Calculations on an ordered monolayer of the amine C6H7N (R-NH2 → RNH2*, R = phenyl) on bare Ni(111) (3.85 molecules per nm², 2 per cell) with optB88-vdW on rev-vdW-DF2 geometries (remark: not checked against measurements; uncertain by about 0.2 μB) yield a coating-induced spin moment change of the ferromagnetic slab of -0.2 μB per molecule.